r²SCAN predicts that InNaSiF6 in P312, trigonal has a lowest optical phonon at the zone centre (negative if imaginary) of 31.91 cm⁻¹, a mean electronic relative permittivity of 2.196, a long-wavelength refractive index (mean over directions) of 1.482 and a birefringence (extraordinary less ordinary index) of 0.008.
SevenNet-l3i5 (machine-learned potential) gives Ti3NbC3N in Amm2 a lowest optical phonon at the zone centre (negative if imaginary) of 162.6 cm⁻¹.
PET-OMAD-S+D3(BJ) (machine-learned potential) predicts that SiSSe in Ima2, orthorhombic ((010) plane strained biaxially by -1%) (remark: doubtful: it relaxed to a cell whose proportions differ from the given one's by over 8%) has a lowest optical phonon at the zone centre (negative if imaginary) of 62.53 cm⁻¹.
PBEsol predicts that CrLiSe2 in R3m, rhombohedral has a lowest optical phonon at the zone centre (negative if imaginary) of 127.5 cm⁻¹.
r²SCAN predicts that Ag2GeTe2S in Cmc21 (at 1 GPa) has a lowest optical phonon at the zone centre (negative if imaginary) of 21.50 cm⁻¹.
As measured, ZnS (phase not stated) at ambient pressure has an electronic permittivity of 5.13 (square of refractive index) and a refractive index of 2.356 (Ag-activated). As measured, ZnS (wurtzite, P63mc) at ambient pressure has a size of the birefringence of 0.02. PBEsol gives 6H-ZnS (under 3 GPa) a lowest optical phonon at the zone centre (negative if imaginary) of 40.95 cm⁻¹, a mean electronic relative permittivity of 6.077, a long-wavelength refractive index (mean over directions) of 2.465 and a birefringence (extraordinary less ordinary index) of 0.011.
PBEsol predicts that Li2MgSiSe3S in P1 (on the lattice of Li2MgGeSe3S) has a lowest optical phonon at the zone centre (negative if imaginary) of 70.11 cm⁻¹, a mean electronic relative permittivity of 4.785 and a long-wavelength refractive index (mean over directions) of 2.187.
PET-OMat-S (machine-learned potential) gives Sn5S2Se2Te in R3m (on the lattice of Pb5S2Se2Te) a lowest optical phonon at the zone centre (negative if imaginary) of 15.28 cm⁻¹.
HSE06 gives GaAlCu2S4 in I-4, tetragonal a lowest optical phonon at the zone centre (negative if imaginary) of 79.77 cm⁻¹.
PBEsol gives Al2GaScN4 in P4mm, tetragonal (under 2 GPa) a lowest optical phonon at the zone centre (negative if imaginary) of 152.1 cm⁻¹, a mean lattice thermal conductivity at 300 K of 9.094 W/(m K), a lattice thermal conductivity across the c axis at 300 K of 10.21 W/(m K), a lattice thermal conductivity along the c axis at 300 K of 6.870 W/(m K) and a mean lattice thermal conductivity at 300 K with a single isotope of each element of 9.109 W/(m K).
HSE06 gives GaAl3BAs5 in R3m (-1.5% biaxial strain in the (0001) plane) a lowest optical phonon at the zone centre (negative if imaginary) of 49.77 cm⁻¹.
PBEsol predicts that Co2NiGe2 in R3m (+1.6% uniaxial strain along [11-20], other dimensions held) has a lowest optical phonon at the zone centre (negative if imaginary) of 128.2 cm⁻¹.
PBEsol+D3(BJ) predicts that Zn2SnCdTe4 in I-4, tetragonal has a lowest optical phonon at the zone centre (negative if imaginary) of 14.75 cm⁻¹.
HSE06 gives In3AlN4 in Pm-3m, cubic a lowest optical phonon at the zone centre (negative if imaginary) of -243.9 cm⁻¹.
PET-OMat-S (machine-learned potential) predicts that D022 TaNi3 in I4/mmm has a lowest optical phonon at the zone centre (negative if imaginary) of 158.1 cm⁻¹.
r²SCAN predicts that M-YTaO4 in C2/c has a lowest optical phonon at the zone centre (negative if imaginary) of 114.5 cm⁻¹, a mean lattice thermal conductivity at 300 K of 5.463 W/(m K) and a mean lattice thermal conductivity at 300 K with a single isotope of each element of 5.465 W/(m K).
PBEsol predicts that Ga2N in I41/amd, tetragonal has a lowest optical phonon at the zone centre (negative if imaginary) of -208.5 cm⁻¹.
MACE-MPA-0 (machine-learned potential) gives Pt2Te in P63/mmc a lowest optical phonon at the zone centre (negative if imaginary) of 57.60 cm⁻¹.
MACE-MPA-0 (machine-learned potential) predicts that B5P3AsSb in R3m has a lowest optical phonon at the zone centre (negative if imaginary) of 75.78 cm⁻¹.
LDA gives MgY2HfO6 in R-3 a lowest optical phonon at the zone centre (negative if imaginary) of 128.2 cm⁻¹.
MACE-MPA-0 (machine-learned potential) gives ZnAg2SiS2Se2 in C2, monoclinic a lowest optical phonon at the zone centre (negative if imaginary) of 43.02 cm⁻¹.
r²SCAN predicts that LaNiGe2Sn in I4mm, tetragonal has a lowest optical phonon at the zone centre (negative if imaginary) of 85.88 cm⁻¹.
PBEsol predicts that MgRb4P2 in R-3m, rhombohedral has a lowest optical phonon at the zone centre (negative if imaginary) of 37.97 cm⁻¹, a mean lattice thermal conductivity at 300 K of 0.760 W/(m K), a lattice thermal conductivity across the c axis at 300 K of 0.819 W/(m K), a lattice thermal conductivity along the c axis at 300 K of 0.642 W/(m K) and a mean lattice thermal conductivity at 300 K with a single isotope of each element of 0.761 W/(m K).
PBEsol predicts that InMn in P6/mmm, hexagonal (ε_[11-20] = -2%, uniaxial) has a lowest optical phonon at the zone centre (negative if imaginary) of 30.38 cm⁻¹.